Computed values

unsupported 7-cation-layer HfO2 (101) slab cleaved from the monoclinic P21/c phase, bare
functional: r²SCAN+rVV10
remark: not checked against measurements; the k-mesh can miss a band edge
ionisation energy (mean of both faces): 6.51 eV
electron affinity (mean of both faces): 1.79 eV
calculated band gap (counting any surface states): 4.7 eV

a free-standing (100) film of 6 cation layers cut from monoclinic (P21/c) Hf0.5Zr0.5O2, Hf and Zr in alternate planes, with 2 NH3 taken up on each face per 27 Å² cell
functional: HSE06 on r²SCAN+rVV10 geometries
remark: this method missed its lab check; sensitive to the arrangement of H; the k-mesh can miss a band edge
ionisation energy (from the bulk band edge, mean of both faces): 5.11 eV

a free-standing (101) film of 8 cation layers cut from polar orthorhombic (Pca21) ZrO2, polar axis c, with 1 × (NH2⁻ added on the positive face and H⁺ added on the negative face) per 37 Å² cell
functional: HSE06 on r²SCAN+rVV10 geometries
remark: this method missed its lab check; sensitive to the arrangement of H; the k-mesh can miss a band edge
ionisation energy (from the bulk band edge, polarization's positive face): 7.05 eV
ionisation energy (from the bulk band edge, polarization's negative face): 6.80 eV

a free-standing (101) film of 6 cation layers cut from tetragonal (P42/nmc) HfO2, indexed on a 3.6 × 3.6 × 5.2 Å cell, bare, doped with 1 Ce for Hf per 45 Å² cell, dopants in the second cation layer
functional: r²SCAN+rVV10
remark: not checked against measurements; the doped film is only metastable; the k-mesh can miss a band edge
ionisation energy (face near the dopants): 7.16 eV
ionisation energy (far face): 7.16 eV
electron affinity (face near the dopants): 5.23 eV
electron affinity (far face): 5.23 eV
calculated band gap (counting any surface states): 1.9 eV

free-standing rutile (P42/mnm) TiO2(100) slab with 6 cation layers, at +2% biaxial strain, bare
functional: one-shot HSE06 on r²SCAN+rVV10 orbitals and geometries
remark: not checked against measurements; the k-mesh can miss a band edge
ionisation energy (mean of both faces): 8.51 eV

slab model of the orthorhombic Pca21 ZrO2 (001) surface (free-standing, 6 cation layers), polar axis c, 1×2 cell, with 2 × (OH⁻ added on the positive face and H⁺ added on the negative face), doped with 1 Al for Zr and 1 interstitial H per 53 Å² cell, dopants in the outermost cation layer at the polarization's positive face
functional: one-shot HSE06 on r²SCAN+rVV10 orbitals and geometries
remark: not checked against measurements; sensitive to the arrangement of H; the k-mesh can miss a band edge
ionisation energy (polarization's positive face): 7.32 eV
ionisation energy (polarization's negative face): 6.68 eV
electron affinity (polarization's positive face): 1.94 eV
electron affinity (polarization's negative face): 1.29 eV
calculated band gap (counting any surface states): 5.4 eV

a free-standing (110) film of 3 cation layers cut from rutile (P42/mnm) GeO2, bare
functional: HSE06 on r²SCAN+rVV10 geometries
remark: not checked against measurements; the k-mesh can miss a band edge
ionisation energy (mean of both faces): 8.85 eV
electron affinity (mean of both faces): 5.69 eV
calculated band gap (counting any surface states): 3.2 eV

free-standing (110) film of 7 cation layers cut from zinc blende (F-43m) ZnO, indexed on a 4.5 × 4.5 × 4.5 Å cell, bare
functional: r²SCAN+rVV10
remark: not checked against measurements; the k-mesh can miss a band edge
ionisation energy (mean of both faces): 6.11 eV
electron affinity (mean of both faces): 4.68 eV
calculated band gap (counting any surface states): 1.4 eV